Computed values

At the r²SCAN + T-matrix and Boltzmann transport level, the point defect Ru_{B} in cubic boron arsenide in F-43m (charge +1, no free-carrier scattering, 1e20 defects/cm³) (remark: this method missed its lab check on dopants that give free carriers) shows a lattice thermal conductivity κ_L at 300 K in the mass-only approximation for defect scattering of 164 W m-1 K-1 and a phonon thermal conductivity at 300 K with defect-induced force-constant changes but no mass difference of 204 W m-1 K-1.

According to r²SCAN+rVV10 with PBEsol's Born charges and ε∞, a rutile cell of 8 TiO2 formula units with 2 Ti replaced with In and 2 Li inserted interstitially (lowest arrangement found, stress-free, space group C2, the ideal rutile cell's axes a ≤ b, single domain at 0 K and fixed strain) (remark: this method missed its lab check; the cell is polar, so this may be a frozen ferroelectric's response; undoped rutile TiO2 comes out much too soft) has a lowest principal static dielectric constant of 19.4, a middle eigenvalue of the static dielectric tensor of 62.0 and a max. principal static k-value of 80.4.

At the r²SCAN on PBEsol geometries level, Ti lattice sites left vacant at random in trititanium aluminide in P63/mmc (6.2 per 100 lattice sites, or 8% of the Ti sites) shows a g(E_F), electronic density of states per atom at the Fermi level of 0.85 states/(eV atom).

According to rev-vdW-DF2, the reaction MoO2(NH)Cl2* → MoO2(NH)Cl* + Cl* on Mo/N-terminated β-Mo2N(001) has a Mo-Cl bond length in the transition state (breaking bond) of 3.34 Å, a ν‡ (magnitude of the imaginary frequency, fixed slab) of 71 1/cm, a net adsorbate charge at the transition state from Bader analysis of -1.90 e and a ZPE correction to the forward barrier of -0.02 eV.

At the r²SCAN+rVV10 level, wurtzite GaN with Mg on 18.8% of the cation sites and compensating vacancies on 6.25% of the N sites (stress-free, one quasi-random Ga39Mg9N45 cell) shows a mean net Bader charge of Ga of 1.63 e, a mean net Bader charge of Mg of 1.68 e and a mean net Bader charge of N of -1.74 e.

According to r²SCAN+rVV10, InMe3 adsorbed on hydroxylated wurtzite ZnO(10-10), with 3.0 terminal OH, 3.0 bridging OH and 3.0 H2O per nm² (coverage 0.75 per nm², intact) (remark: a bond of the surface opens) has a net Bader charge of the adsorbate of -0.05 e and an adsorption-induced vacuum level shift of 0.61 eV.

According to one-shot HSE06 on r²SCAN+rVV10 orbitals and geometries, a slab model of the orthorhombic Pca21 Hf0.5Zr0.5O2 (100) surface (free-standing, 6 cation layers) (polar axis c, Hf and Zr in alternate planes, at +1.5% biaxial strain, bare) (remark: not checked against measurements; it may have no barrier to the lower form; only metastable; the k-mesh can miss a band edge) has an ionization energy (IE) of the surface toward which the polarization points of 8.03 eV, an ionisation energy at the polarisation's negative face of 8.20 eV, an EA (positive polar face) of 2.95 eV, an electron affinity (negative polarization face) of 3.13 eV and a computed energy band gap (counting any surface states) of 5.07 eV.

At the ωB97M-V//ωB97X-D3(BJ) level, gaseous CrS⁻ (sextet, anion of: chromium monosulfide) (remark: the quartet is spin-contaminated, so the true gap may differ much) shows a quartet-state electronic energy with respect to the sextet state of 0.41 eV.

At the HSE06 on r²SCAN geometries level, Al substituting for Si at the (110) antiphase boundary in silicon carbide in F-43m (after sliding sideways from the ideal structure, charge -1) (remark: not checked against measurements; the reference site may not be converged) shows a segregation energy at the site closest to the fault plane (negative = bound) of 0.591 eV and a minimum segregation energy among sites near the fault, negative if attractive of -0.050 eV.

According to HSE06, the tetragonal P42/nmc phase of ZrO2 with Gd (6.25% of cation sites) and Ce (3.12% of cation sites), charge-balanced by vacancies on 1.56% of the O sublattice (stress-free, one quasi-random Zr29Gd2CeO63 cell) (remark: not checked against measurements) has a minimum pseudocubic lattice parameter of 5.111 Å, an intermediate pseudocubic lattice constant of 5.122 Å and a long-axis lattice parameter of the pseudocubic cell of 5.187 Å.

According to rev-vdW-DF2, MoOCl4 adsorbed on Mo(110) precovered with 7.1 CH3 per nm² (1.12 nm² cell) (remark: this method missed its lab check on clean surfaces; the layer rearranges into a higher form than its reference, and a lower one may exist) has an adsorption energy E_ads (negative = bound) of -3.04 eV.

At the r²SCAN ΔSCF level, an O atom (bonded to 2 Hf at 1.97 Å with an angle of 157°; 3.2 Å from the defect's centre; 4.5 Å into the amorphous HfO2 from the electrode's outer plane) at Al on Hf's site (2.4 Å into the amorphous HfO2 from the electrode's outer plane) in a stack of amorphous HfO2/amorphous SiO2 stack sandwiched between TiN(001) electrodes with 1.7 additional oxygen atoms/nm² (remark: atoms' shifts narrowly missed their lab check; one small model of the interface; includes a wider rearrangement of the stack) shows a ΔE_B(O 1s) relative to the same atom in the defect-free system of -0.56 eV.

According to HSE06 on r²SCAN geometries, an O atom (bonded to 3 In and 1 Ga; 3.60 Å from the defect) at an O vacancy (charge +2; the missing O was bonded to 4 In; nearest metals In at 2.3 Å, In at 2.3 Å, In at 2.5 Å, In at 2.6 Å and Ga at 3.7 Å) in amorphous InGaZnO_x (In/Ga/Zn molar ratio 4/1/1) (remark: such values missed their lab check; a learned potential made the glass) has a nuclear quadrupole coupling constant C_Q of ¹⁷O of 3.08 MHz.

At the HISS level, a near-interface H_i at the GaN(0001)/pseudomorphic Al0.25Ga0.75N interface (0.1 Å into the Al0.25Ga0.75N from interface 2, the N face, (000-1), of GaN against Al0.25Ga0.75N, bonded to 1 Ga + 1 N at charge +1, bonded to 1 Al + 2 Ga at charge -1) (remark: one site in one model; its depth differs with its charge; the same calculation in HSE06 missed its lab check) shows an effective correlation energy U for defect charge q = 0 of -1.92 eV.

At the PBE0-D3(BJ)//ωB97X-D3(BJ) level, the fragmentation of an isolated SiCl(SH) molecule into SiCl⁻ and SH upon electron attachment (remark: not checked against measurements) shows a reaction threshold energy from thermochemistry at 0 K of 2.33 eV.

According to optB88-vdW//rev-vdW-DF2, CH2N* dissociation to HCN* + H* on the (110) face of the γ phase of TiAl, Al-terminated (remark: the same calculation in rev-vdW-DF2 missed its lab check) has an activation barrier relative to the adsorbed reactant of 0.66 eV.

At the ωB97M-V//ωB97X-D3(BJ) level, the gas-phase dissociative ionization e⁻ + ZnCl(NH2) → ZnCl⁺ + NH2 + 2 e⁻ (remark: not checked against measurements) shows a reaction threshold energy from thermochemistry at 0 K of 12.39 eV.

At the HSE06 level, the point defect Cu_{i} in baddeleyite-type hafnium oxide (charge 0, spin 1/2, about C1 symmetry, nucleus: Hf with 7 O at 2.04 to 2.29 Å, 4.29 Å from the atom with the most spin) (remark: this charge is never the stable one) shows a Voronoi atomic spin population ρ of 0.018 electrons, a s contribution to the site's PAW-sphere spin magnetisation of 0.001 electrons, a spin-up minus spin-down p occupation in the atom's PAW sphere of 0.001 electrons and an integrated d spin density inside the atomic PAW sphere of 0.018 electrons.

At the PBE0-D3(BJ)//ωB97X-D3(BJ) level, the gas-phase dissociative ionization e⁻ + Mo(NtBu)2Me → Mo(NtBu)Me + NtBu⁺ (rearranged) + 2 e⁻ (remark: not checked against measurements; the double hybrid and the other functionals disagree) shows a reaction threshold energy from thermochemistry at 0 K of 10.53 eV.

At the r2SCAN level, a Zn atom (neighbours O at 1.91, 1.99 and 2.06 Å; H at 1.69 Å; nearest metal Zn at 2.89 Å; 1.69 Å from the defect) at an O vacancy holding one H (charge +1; as H on metal; the missing O was bonded to 1 In and 3 Zn; nearest metals Zn at 1.7 Å, Zn at 1.9 Å, In at 2.2 Å, Zn at 2.5 Å and Ga at 3.6 Å) in amorphous In-Ga-Zn oxide (In:Ga:Zn = 1:1:4) (remark: such values missed their lab check; a learned potential made the glass) shows a C_Q(⁶⁷Zn) of 35.2 MHz and an EFG asymmetry parameter η of 0.27.

According to LAK on r²SCAN geometries, a Ga atom (bonded to 5 O; to 4 O without the defect; 2.74 Å from the defect) at interstitial H (charge -1; as a hydroxyl; nearest metals Zn at 2.6 Å, In at 2.7 Å, Ga at 2.7 Å, Zn at 2.8 Å and Ga at 2.9 Å) in low-density a-InGaZnO4 (ρ = 4.75 g/cm³) (remark: such values missed their lab check; a learned potential made the glass; metals trap two of the electrons, and in HSE06 such forms are almost never as stable as charge +1; includes a lasting rearrangement of the glass) has a quadrupole interaction constant C_Q of the ⁷¹Ga nucleus of -18.3 MHz.

According to HSE06, B on Ga's site next to a vacancy of Ga in wurtzite GaN in P63mc (charge -1, spin 1, about C1 symmetry, nucleus: Ga with 4 N at 1.92 to 1.95 Å, 3.98 Å from the atom with the most spin) has a Voronoi atomic spin population ρ of -0.002 electrons, a s contribution to the site's PAW-sphere spin magnetisation of -0.005 electrons, a spin-up minus spin-down p occupation in the atom's PAW sphere of -0.011 electrons and an integrated d spin density inside the atomic PAW sphere of 0.010 electrons.

At the HSE06-D3(BJ)//r²SCAN+rVV10 with a ωB97M-V cluster correction level, the etch step (*O)3Hf(OH) + HF(g) → (*O)3HfF + H2O(g) (HF replacing OH; Hf in place of the reacting Si atom) on α-cristobalite SiO2(101) with 4.9 single silanols per nm² (1.63 nm² cell) (remark: r2SCAN+rVV10 missed its lab check on barriers; a barrierless path may exist; a higher saddle may lie on the way; the saddle covers only a later part of the step; the saddle covers only part of the step) shows a reverse barrier from the adsorbed products of 0.05 eV.

At the DD-PBE0 on HSE06 geometries level, Co_{i}-Al_{Si} in c-silicon (charge 0, spin 1, about C3v symmetry, nucleus: Si with 4 Si at 2.35 to 2.36 Å, 4.58 Å from the atom with the most spin, mean of 3 alike) (remark: the isotropic part lacks core polarization) shows a ²⁹Si isotropic hyperfine coupling constant of -3.97 MHz and a silicon-29 dipolar hyperfine coupling constant (A∥ − A_iso)/2 of -0.68 MHz.